Calculated properties

According to DFT (r2SCAN), orthorhombic Ni3Ir5Ge4 in Pmm2, No. 25 has a density of states within about 0.4 eV of the Fermi level of 0.549 states/eV per atom.